Computed values

We ran r²SCAN+rVV10 on Fm-3m RbBr(110) on R-3m RbHoSe2(10-11) and found that its ideal work of separation is 0.354 J/m², its closest atomic contact across the interface is 3.04 angstrom and its dipole-induced potential shift at the interface is -0.133 eV.
When the Re(0001)/Mo2N(101) interface is calculated with r²SCAN+rVV10, the ideal work of separation is 4.38 J/m², the min(W_sep, 2γ_metal) is 4.38 J/m², the wetting angle θ is 68.4 ° and the interface distance d_int is 1.03 angstrom.
We ran r²SCAN+rVV10 with HSE06 band edges on Fm-3m Ac(100) on Fm-3m LiF(100) (remark: this method failed a lab check: a barrier's change between two metals on one substrate) and found that its electron injection barrier is 3.91 eV and its hole injection barrier is 7.94 eV.
When the Ru(10-10)/1L PtSe2 contact is calculated with r²SCAN+rVV10 with HSE06 band edges (remark: the sheet didn't stay whole; this method failed a lab check: a barrier's change between two contacts, against spectra), the electron injection barrier is 1.26 eV and the hole injection barrier is 0.480 eV.
We ran r²SCAN+rVV10 with HSE06 band edges on the monoclinic MoO2(10-1)/trigonal GeO2(10-10) interface, lattice match 2 (remark: this method failed a lab check: a barrier's change between two metals on one substrate) and found that its electron injection barrier is 2.22 eV and its hole injection barrier is 3.21 eV.
We ran PBEsol on tetragonal Ta2Fe in I4/mcm and found that its volume per atom is 15.2 Å3/atom.
When tetragonal Sc3ZrO in P4/mmm is calculated with r2SCAN, the density ρ is 4.26 g/cm³, the decomposition energy (negative if stable) is 110 meV atom⁻¹, the energy of cohesion is 5.30 eV/atom and the DOS(EF) is 1.02 per eV per atom.
We ran HSE06+SOC on the In0.125Ga0.875N/Al0.5Ga0.5N heterojunction, strained to GaN (10−10) and found that its conduction-band edge of Al0.5Ga0.5N above that of In0.125Ga0.875N is 0.789 eV, its calculated bandgap of In0.125Ga0.875N is 2.77 eV and its calculated bandgap of Al0.5Ga0.5N is 3.98 eV.
We ran r²SCAN+rVV10 on P42/nmc ZrO2(101) on P42/nmc HfO2(101) and found that its ideal work of separation is 2.97 J/m², its closest atomic contact across the interface is 2.07 angstrom and its dipole-induced potential shift at the interface is -0.0595 eV.
We ran r²SCAN+rVV10 on fluorite CaF2(111) grown on rhombohedral GeTe(11-20) and found that its ideal work of separation is 0.256 J/m², its closest atomic contact across the interface is 2.09 angstrom and its dipole-induced potential shift at the interface is -0.551 eV.
When tetragonal BiOCl(001) grown on tetragonal Cu2CdSnS4(001) is calculated with r²SCAN+rVV10, the ideal work of separation is 0.416 J/m², the closest atomic contact across the interface is 2.84 angstrom and the dipole-induced potential shift at the interface is -0.124 eV.
We ran r²SCAN+rVV10 with HSE06 band edges on the hexagonal V2AlC(0001)/orthorhombic ZnSiN2(010) interface (remark: this method failed a lab check: a barrier's change between two metals on one substrate) and found that its electron injection barrier is 1.84 eV and its hole injection barrier is 3.04 eV.
When the cubic ZrRh3(110)/monoclinic ZnV2O6(001) interface is calculated with r²SCAN+rVV10 with HSE06 band edges (remark: this method failed a lab check: a barrier's change between two metals on one substrate), the electron injection barrier is 0.555 eV and the hole injection barrier is 3.03 eV.
When rock-salt MgO(100) grown on mullite-type Bi2Al4O9(010) is calculated with r²SCAN+rVV10, the ideal work of separation is 0.287 J/m², the closest atomic contact across the interface is 2.18 angstrom and the dipole-induced potential shift at the interface is 0.437 eV.
We ran r²SCAN+rVV10 on I41md NbP(103) on Fm-3m CdF2(111) and found that its closest atomic contact across the interface is 2.08 angstrom and its dipole-induced potential shift at the interface is 0.220 eV.
We ran r²SCAN+rVV10 on cubic BaF2(110) grown on trigonal SiO2(01-11) and found that its closest atomic contact across the interface is 1.59 angstrom.
We ran r²SCAN+rVV10 with HSE06 band edges on a fluorite CaF2(111)/tetragonal SrAu2O4(110) junction and found that its valence-band edge of CaF2 above that of SrAu2O4 is -3.20 eV and its conduction-band edge of CaF2 above that of SrAu2O4 is 3.16 eV.
We ran r²SCAN+rVV10 on K4InBr4Cl in I4/m and found that its density ρ is 3.04 g/cm³, its decomposition energy (negative if stable) is 24 meV atom⁻¹ and its energy of cohesion is 3.13 eV/atom.
When rhombohedral Y2C(0001) grown on hexagonal Nb2AlC(0001) is calculated with r²SCAN+rVV10, the ideal work of separation is 3.06 J/m², the closest atomic contact across the interface is 3.14 angstrom and the contact potential is -0.784 eV.
We ran r2SCAN on Ta5C4N in I4/m and found that its volume per atom is 11.0 Å3/atom.
When Cmce LaOS(110) on Imma MgB7(001) is calculated with r²SCAN+rVV10 with HSE06 band edges, the valence-band edge of LaOS above that of MgB7 is 0.300 eV and the conduction-band edge of LaOS above that of MgB7 is 0.661 eV.
When the ZrSiSe/1L GeS contact is calculated with r²SCAN+rVV10 with HSE06 band edges (remark: this method failed a lab check: a barrier's change between two contacts, against spectra), the electron injection barrier is 1.57 eV and the hole injection barrier is 0.826 eV.
When cubic BaF2(111) grown on rhombohedral Sb2Te3(0001) is calculated with r²SCAN+rVV10, the ideal work of separation is 0.235 J/m², the closest atomic contact across the interface is 3.85 angstrom and the dipole-induced potential shift at the interface is 0.0614 eV.
We ran r²SCAN+rVV10 on Pbcn Mo2C(010) on P2/c ScNbO4(010) and found that its closest atomic contact across the interface is 2.08 angstrom and its dipole-induced potential shift at the interface is 0.231 eV.
When Pnma SrZrO3(010) on I4mm BaSrTi2O6(110) [perovskite (100)] is calculated with r²SCAN+rVV10 with HSE06 band edges, the valence-band edge of SrZrO3 above that of BaSrTi2O6 is -0.479 eV and the conduction-band edge of SrZrO3 above that of BaSrTi2O6 is 1.52 eV.
When monoclinic Al2O3(100) grown on monoclinic AlNbO4(001) is calculated with r²SCAN+rVV10, the ideal work of separation is 1.32 J/m², the closest atomic contact across the interface is 1.85 angstrom and the dipole-induced potential shift at the interface is -0.409 eV.
We ran r2SCAN on tetragonal MgVO2 in I4_1/amd and found that its largest site-resolved magnetic moment is 2.12 μB, its net magnetization is 0.00 T and its ferromagnetic stabilization energy relative to the lowest competing magnetic order is -292 meV per magnetic atom.
When ZnPS3 on BiTeCl is calculated with r²SCAN+rVV10, the interface binding energy is 10.9 meV Å⁻², the vertical distance between the layers is 3.38 angstrom and the interface dipole (ID) is 0.0239 eV.
When a 4H-SiC channel with an a-TaTbO4 dielectric is calculated with dielectric-dependent PBE0 (remark: a learned potential made the glass; 4f levels left out), the calculated band gap of the dielectric is 5.91 eV.
When Fm-3m Li2Se(111) on P63/mmc Na3P(0001) is calculated with r²SCAN+rVV10, the ideal work of separation is 0.559 J/m², the closest atomic contact across the interface is 2.52 angstrom and the dipole-induced potential shift at the interface is 0.759 eV.
We ran r2SCAN on the (321) tetragonal Hf3P surface in I-4 and found that its surface formation energy is 2.07 J/m².
We ran r²SCAN+rVV10 on cubic DyH2(111) grown on cubic SiGe(110) (remark: this method failed a lab check: work of separation) and found that its ideal work of separation is 1.94 J/m².